Calculated properties

r2SCAN meta-GGA run on Hf4Ir2In5 in P2/m finished: enthalpy of formation = -0.55 eV atom⁻¹
r2SCAN meta-GGA run on tetragonal ZrPt2In7 in I4/mmm, tetragonal finished: enthalpy of formation = -0.48 eV atom⁻¹
r2SCAN meta-GGA run on hexagonal La3WO6Cl3 in P63/m, hexagonal finished: enthalpy of formation = -3.22 eV atom⁻¹
r²SCAN+U run on orthorhombic Ba7Mn8V2O10F23 in Cmmm, orthorhombic finished: enthalpy of formation = -3.25 eV atom⁻¹
r²SCAN+U run on Li3PuCl7 in Cm finished: enthalpy of formation = -2.00 eV atom⁻¹
r2SCAN meta-GGA run on BaMgCu2 in R-3m finished: enthalpy of formation = -0.04 eV atom⁻¹
r2SCAN meta-GGA run on orthorhombic MnTh3N6 in Cmc21, orthorhombic finished: enthalpy of formation = -1.42 eV atom⁻¹
r²SCAN+rVV10 run on monoclinic Tl3ZrBr7 in Cm, monoclinic finished: enthalpy of formation = -1.22 eV atom⁻¹
r2SCAN meta-GGA run on monoclinic Ba2Ag2Zn in C2/m, monoclinic finished: enthalpy of formation = -0.25 eV atom⁻¹
r2SCAN meta-GGA run on tetragonal La2RuPt3As4 in P-4m2, tetragonal finished: enthalpy of formation = -0.96 eV atom⁻¹
r2SCAN meta-GGA run on orthorhombic BiMg2IrO8 in Cmmm, orthorhombic finished: enthalpy of formation = -1.47 eV atom⁻¹
r2SCAN meta-GGA run on Zr in P63/mmc finished: enthalpy of formation = 0.07 eV atom⁻¹
r2SCAN meta-GGA run on tetragonal NbMn2Pd9 in P4/mmm, tetragonal finished: enthalpy of formation = -0.41 eV atom⁻¹
r2SCAN meta-GGA run on cubic BaPtIn in P213, cubic finished: enthalpy of formation = -0.83 eV atom⁻¹
r2SCAN meta-GGA run on tetragonal LaTiIr2Al in I-4m2, tetragonal finished: enthalpy of formation = -0.94 eV atom⁻¹
r²SCAN+U run on orthorhombic KBaMnO4 in Pnma, orthorhombic finished: enthalpy of formation = -2.24 eV atom⁻¹
r2SCAN meta-GGA run on tetragonal Ti5MoNi4 in P4/mmm, tetragonal finished: enthalpy of formation = -0.30 eV atom⁻¹
r²SCAN+rVV10 run on triclinic C6H22N4OS3Sn in P-1, triclinic finished: enthalpy of formation = -0.30 eV atom⁻¹
r2SCAN meta-GGA run on monoclinic K2MoO3S in C2/m, monoclinic finished: enthalpy of formation = -2.00 eV atom⁻¹
r2SCAN meta-GGA run on tetragonal Cs2ZnF4 in I4/mmm, tetragonal finished: enthalpy of formation = -2.84 eV atom⁻¹
r2SCAN meta-GGA run on Au2InGa in C2/m finished: enthalpy of formation = -0.17 eV atom⁻¹
r²SCAN+rVV10 run on tetragonal Rb2SeBr4 in I4/mmm, tetragonal finished: enthalpy of formation = -1.21 eV atom⁻¹
r2SCAN meta-GGA run on BaNiGa3 in Cmcm finished: enthalpy of formation = -0.41 eV atom⁻¹
r2SCAN meta-GGA run on monoclinic Sc2InGe in P21/m, monoclinic finished: enthalpy of formation = -0.67 eV atom⁻¹
r2SCAN meta-GGA run on Pd6CuZn in P4/mmm finished: enthalpy of formation = -0.19 eV atom⁻¹
r2SCAN meta-GGA run on orthorhombic Hf3CrB7 in Cmcm, orthorhombic finished: enthalpy of formation = -0.90 eV atom⁻¹
r2SCAN meta-GGA run on CsSc3F10 in Pmma finished: enthalpy of formation = -4.12 eV atom⁻¹
r²SCAN+U run on Cs2InPuCl6 in P21/c finished: enthalpy of formation = -2.11 eV atom⁻¹
r2SCAN meta-GGA run on tetragonal Sc2ZrAu2 in P4/mbm, tetragonal finished: enthalpy of formation = -0.64 eV atom⁻¹
r2SCAN meta-GGA run on tetragonal HfNiAu in I4mm, tetragonal finished: enthalpy of formation = -0.55 eV atom⁻¹
r²SCAN+rVV10 run on Ba3SrSb3 in P213 finished: enthalpy of formation = -1.26 eV atom⁻¹
r2SCAN meta-GGA run on rhombohedral Mg3Rh4Ga in R-3m, rhombohedral finished: enthalpy of formation = -0.61 eV atom⁻¹